formula & symmetry & case & theory & remark & birefringence Δn (n$_{e}$ − n$_{o}$) \\
\hline
CuLa$_{2}$LiO$_{2}$Te$_{2}$ & P$\bar{4}$m2 & - & PBEsol & doubtful: two programs disagree under PBEsol & -0.148 \\
Ba2H3Br & P-3m1 & - & PBEsol & doubtful: two programs disagree under PBEsol & -0.122 \\
Ba$_{4}$Te$_{3}$O & Pm$\bar{3}$m & - & PBEsol & - & 0.000 \\
Li$_{2}$RbBN$_{2}$ & I4/mmm & - & PBEsol & - & 0.188 \\
delta-TaNO & - & +0.75% biaxial strain in the (001) plane & r2SCAN & doubtful: two programs disagree under PBEsol & -0.065 \\
ordered K$_{0.25}$Na$_{1.75}$Se & P$\bar{4}$3m & - & PBEsol & - & 0.000 \\
Hf3TiRh4Sb4 & P-43m & - & EV93 & - & 0.000 \\
CsRbInGaO4 & I-4 & at 9 GPa & r2SCAN & doubtful: two programs disagree under PBEsol & -0.059 \\
MgBaAsH & P3m1 & - & PBEsol & doubtful: two programs disagree under PBEsol & -0.098 \\
CsAg3Br4 & Pm-3m & - & LDA & - & 0.000 \\
Mg4Zn3O7 & I4/mmm & - & PBEsol & - & -0.056 \\
HfZnN$_{2}$ & R$\bar{3}$m & - & PBEsol & doubtful: two programs disagree under PBEsol & 0.080 \\
Cd$_{2}$MgS$_{3}$ & P$\bar{3}$m1 & +1.5% biaxial strain in the (0001) plane & r2SCAN & doubtful: two programs disagree under PBEsol & -0.025 \\
GeHfO$_{3}$ & R3m & - & PBEsol & - & -0.093 \\
TiAu$_{3}$NaS$_{4}$ & P$\bar{4}$3m & - & r2SCAN & - & 0.000 \\
ordered Sr$_{0.8}$Ca$_{0.2}$S & I4/mmm & - & PBEsol & - & 0.001 \\
spinel Hf$_{3}$N$_{4}$ & - & - & PBEsol & - & 0.000 \\
half-Heusler PtTiGe & F$\bar{4}$3m & - & PBEsol & - & 0.000 \\
In$_{3}$YN$_{4}$ & P$\bar{4}$3m & - & PBEsol & - & 0.000 \\
SnGe$_{2}$O$_{6}$ & P$\bar{3}$1m & - & r2SCAN & doubtful: two programs disagree under PBEsol & -0.054 \\
CsRbLi2Se2 & P4mm & - & PBEsol & doubtful: two programs disagree under PBEsol & -0.065 \\
IrTiLiSi & F$\bar{4}$3m & - & PBEsol & - & 0.000 \\
AlB$_{4}$N$_{5}$ & R3m & - & PBEsol & - & 0.011 \\
Mg2Zn3Se5 & I-4m2 & - & PBEsol & doubtful: two programs disagree under PBEsol & -0.038 \\